1. Al$_3$Sc (scandium trialuminide) [Pm$\bar{3}$m], L1_2 phase, under uniaxial tensile stress along [111]: RPBE σ$_{true}$ at 1% tensile strain 1.60 GPa, σ$_{true}$ at 2.5% tensile strain 3.73 GPa, σ$_{true}$ at 5% tensile strain 6.65 GPa, σ$_{true}$ at 7.5% tensile strain 8.96 GPa, σ$_{true}$ at 10% tensile strain 10.8 GPa, σ$_{true}$ at 12.5% tensile strain 12.1 GPa
2. Cu (copper) [Fm$\bar{3}$m], [100] tensile test at a constant confining pressure of 8 GPa, other stresses relaxed, stress and strain measured from the hydrostatically compressed state: DFT-r2SCAN (remark: past the first instability in r2SCAN) σ$_{true}$ at 25% tensile strain 30.4 GPa, σ$_{true}$ at 27.5% tensile strain 32.2 GPa, σ$_{true}$ at 30% tensile strain 33.6 GPa, σ$_{true}$ at 32.5% tensile strain 34.7 GPa, σ$_{true}$ at 35% tensile strain 35.4 GPa, σ$_{true}$ at 37.5% tensile strain 35.8 GPa
3. TiN (titanium nitride) [Fm$\bar{3}$m], stretched along [111] with all other stress components relaxed to a constant 2 GPa hydrostatic tension, stress and strain in excess of their hydrostatic values: DFT-PBEsol (remark: past the first instability in r2SCAN) σ$_{true}$ at 15% tensile strain 58.0 GPa, σ$_{true}$ at 17.5% tensile strain 65.9 GPa, σ$_{true}$ at 20% tensile strain 73.2 GPa, σ$_{true}$ at 22.5% tensile strain 79.8 GPa, σ$_{true}$ at 25% tensile strain 85.7 GPa, σ$_{true}$ at 27.5% tensile strain 91.0 GPa
4. Nb [Im-3m], in tension along [100], other stresses relaxed: DFT-r2SCAN σ$_{true}$ at 1% tensile strain 1.62 GPa, σ$_{true}$ at 2.5% tensile strain 3.94 GPa, σ$_{true}$ at 5% tensile strain 7.36 GPa
5. C (carbon) [Fd$\bar{3}$m], tensile loading in the [221] direction, uniaxial stress state: DFT-PBEsol σ$_{true}$ at 1% tensile strain 11.5 GPa, σ$_{true}$ at 2.5% tensile strain 27.5 GPa, σ$_{true}$ at 5% tensile strain 50.5 GPa, σ$_{true}$ at 7.5% tensile strain 69.1 GPa, σ$_{true}$ at 10% tensile strain 83.0 GPa, σ$_{true}$ at 12.5% tensile strain 91.9 GPa
6. RuAl (ruthenium aluminide) [Pm$\bar{3}$m], [111] tensile test at a constant confining pressure of 4 GPa, other stresses relaxed, stress and strain measured from the hydrostatically compressed state: DFT-r2SCAN (remark: run without spin, though a magnetic state lies lower at the highest stress) σ$_{true}$ at 1% tensile strain 3.39 GPa, σ$_{true}$ at 2.5% tensile strain 7.90 GPa, σ$_{true}$ at 5% tensile strain 14.1 GPa, σ$_{true}$ at 7.5% tensile strain 18.9 GPa, σ$_{true}$ at 10% tensile strain 22.4 GPa, σ$_{true}$ at 12.5% tensile strain 24.8 GPa
7. LiTaO$_3$ (lithium tantalate) [R3c], LiNbO$_3$ structure, under uniaxial tensile stress along [2$\bar{1}$$\bar{1}$0]: RPBE σ$_{true}$ at 7.5% tensile strain 7.52 GPa, σ$_{true}$ at 10% tensile strain 7.44 GPa, σ$_{true}$ at 12.5% tensile strain 7.20 GPa
8. WSi$_2$ (tungsten disilicide) [I4/mmm], C11b structure, [100] tension at a constant hydrostatic pressure of 4 GPa, other stress components relaxed, stress and strain relative to the hydrostatic state: DFT-PBEsol (remark: past the first instability in r2SCAN) σ$_{true}$ at 14.2% tensile strain 38.0 GPa, σ$_{true}$ at 15% tensile strain 37.9 GPa, σ$_{true}$ at 15.6% tensile strain 37.1 GPa, σ$_{true}$ at 16.2% tensile strain 35.7 GPa, σ$_{true}$ at 17.5% tensile strain 32.8 GPa
9. In (indium) [I4/mmm], body-centred tetragonal structure, in tension along [100], other stresses relaxed: DFT-PBEsol (remark: in r2SCAN the structure is unstable, or nearly so, even before it's strained; so low a stress is rough, and there may be a later peak; the structure may change to another form before the highest stress; past the peak, where the crystal may have given way) σ$_{true}$ at 2.5% tensile strain 0.07 GPa
10. TaN (tantalum nitride) [P$\bar{6}$m2], structure type WC, [0001] tensile test with a constant 2 GPa equal triaxial tensile prestress, otherwise relaxed, stress and strain zeroed after prestressing: DFT-PBEsol (remark: past the first instability in r2SCAN) σ$_{true}$ at 17.5% tensile strain 92.2 GPa, σ$_{true}$ at 20% tensile strain 99.3 GPa, σ$_{true}$ at 22.5% tensile strain 105.3 GPa, σ$_{true}$ at 25% tensile strain 109.8 GPa, σ$_{true}$ at 27.5% tensile strain 113.2 GPa, σ$_{true}$ at 30% tensile strain 115.1 GPa
11. Ge [Fd-3m], in tension along [111], other stresses relaxed: RPBE σ$_{true}$ at 1% tensile strain 1.18 GPa, σ$_{true}$ at 2.5% tensile strain 2.83 GPa, σ$_{true}$ at 5% tensile strain 5.31 GPa, σ$_{true}$ at 7.5% tensile strain 7.38 GPa, σ$_{true}$ at 10% tensile strain 8.93 GPa, σ$_{true}$ at 12.5% tensile strain 10.0 GPa
12. TiAl [P4/mmm], L10 structure, in tension along [001], other stresses relaxed: DFT-PBEsol σ$_{true}$ at 15% tensile strain 17.4 GPa, σ$_{true}$ at 17.5% tensile strain 20.2 GPa
13. Ru (ruthenium) [P6$_3$/mmc], [0001] tensile test at a constant confining pressure of 8 GPa, other stresses relaxed, stress and strain measured from the hydrostatically compressed state: DFT-r2SCAN σ$_{true}$ at 1% tensile strain 6.23 GPa, σ$_{true}$ at 2.5% tensile strain 15.1 GPa, σ$_{true}$ at 5% tensile strain 28.3 GPa, σ$_{true}$ at 7.5% tensile strain 39.3 GPa
14. Rh (rhodium) [Fm$\bar{3}$m], strained along the (111) plane normal, no lateral cell relaxation: DFT-r2SCAN (remark: run without spin, though a magnetic state lies lower at the highest stress) σ$_{true}$ at 1.2% tensile strain 6.18 GPa, σ$_{true}$ at 3% tensile strain 14.3 GPa, σ$_{true}$ at 6% tensile strain 24.8 GPa, σ$_{true}$ at 9% tensile strain 32.2 GPa
15. SrTiO$_3$ (strontium titanate) [Pm$\bar{3}$m], cubic perovskite structure, in tension along [100], other stresses relaxed: DFT-r2SCAN (remark: in r2SCAN the structure is unstable, or nearly so, even before it's strained) σ$_{true}$ at 15% tensile strain 22.6 GPa, σ$_{true}$ at 17.5% tensile strain 23.7 GPa, σ$_{true}$ at 20% tensile strain 24.3 GPa, σ$_{true}$ at 22.5% tensile strain 24.6 GPa, σ$_{true}$ at 25% tensile strain 24.6 GPa, σ$_{true}$ at 27.5% tensile strain 24.4 GPa
16. GaN (gallium nitride) [P6$_3$mc], hexagonal wurtzite, hydrostatic pressure held at 8 GPa, stretched along [2$\bar{1}$$\bar{1}$0], other stresses kept at their hydrostatic values, stress and strain zeroed after pressurization: DFT-r2SCAN σ$_{true}$ at 1% tensile strain 3.01 GPa, σ$_{true}$ at 2.5% tensile strain 7.35 GPa, σ$_{true}$ at 5% tensile strain 14.2 GPa, σ$_{true}$ at 7.5% tensile strain 20.2 GPa, σ$_{true}$ at 10% tensile strain 25.4 GPa, σ$_{true}$ at 12.5% tensile strain 30.0 GPa
17. LiNbO3 [R3c], LiNbO3-type structure, in tension along [2-1-13], other stresses relaxed: RPBE σ$_{true}$ at 6.2% tensile strain 4.01 GPa, σ$_{true}$ at 7.5% tensile strain 3.47 GPa
18. MgO (magnesium oxide) [Fm$\bar{3}$m], tensile loading in the [110] direction, uniaxial stress state: RPBE (remark: past the first instability in r2SCAN) σ$_{true}$ at 17.5% tensile strain 25.1 GPa, σ$_{true}$ at 20% tensile strain 26.1 GPa, σ$_{true}$ at 22.5% tensile strain 26.6 GPa, σ$_{true}$ at 25% tensile strain 26.8 GPa, σ$_{true}$ at 27.5% tensile strain 26.7 GPa, σ$_{true}$ at 30% tensile strain 26.5 GPa
19. W (tungsten) [Im$\bar{3}$m], tensile loading in the [110] direction, uniaxial stress state: DFT-PBEsol σ$_{true}$ at 15% tensile strain 42.1 GPa, σ$_{true}$ at 17.5% tensile strain 46.2 GPa, σ$_{true}$ at 20% tensile strain 49.5 GPa
20. NiAl [Pm-3m], in tension along [111], other stresses relaxed: DFT-PBEsol (remark: past the first instability in r2SCAN) σ$_{true}$ at 30% tensile strain 22.9 GPa
21. GaAs (gallium arsenide) [F$\bar{4}$3m], ordered Cd-for-Ga substitution (1 per 8 Ga sites), F$\bar{4}$3m Ga$_7$CdAs$_8$ cell, zero net charge, [111] tensile loading, transverse and shear stresses relaxed: DFT-r2SCAN σ$_{true}$ at 1% tensile strain 0.97 GPa, σ$_{true}$ at 2.5% tensile strain 2.47 GPa, σ$_{true}$ at 5% tensile strain 4.92 GPa, σ$_{true}$ at 7.5% tensile strain 7.32 GPa, σ$_{true}$ at 10% tensile strain 9.40 GPa, σ$_{true}$ at 12.5% tensile strain 10.9 GPa
22. NiSi (nickel monosilicide) [Pnma], MnP-type, b < a < c, uniaxial strain perpendicular to (100), transverse lattice vectors fixed: DFT-r2SCAN (remark: not well converged with the k-mesh, so an early peak may not be real) σ$_{true}$ at 18% tensile strain 28.4 GPa, σ$_{true}$ at 21% tensile strain 28.9 GPa, σ$_{true}$ at 24% tensile strain 28.5 GPa, σ$_{true}$ at 27% tensile strain 26.7 GPa
23. Ir (iridium) [Fm$\bar{3}$m], tensile loading in the [211] direction, uniaxial stress state: DFT-r2SCAN (remark: past the first instability in r2SCAN) σ$_{true}$ at 7.5% tensile strain 33.5 GPa, σ$_{true}$ at 10% tensile strain 39.4 GPa, σ$_{true}$ at 12.5% tensile strain 42.0 GPa, σ$_{true}$ at 15% tensile strain 41.4 GPa, σ$_{true}$ at 17.5% tensile strain 38.8 GPa
24. SiO2 [P3121], α-quartz structure, in tension along [2-1-10], other stresses relaxed: DFT-PBEsol σ$_{true}$ at 15% tensile strain 17.0 GPa, σ$_{true}$ at 17.5% tensile strain 20.7 GPa, σ$_{true}$ at 20% tensile strain 24.4 GPa, σ$_{true}$ at 22.5% tensile strain 28.0 GPa, σ$_{true}$ at 25% tensile strain 31.8 GPa, σ$_{true}$ at 27.5% tensile strain 35.3 GPa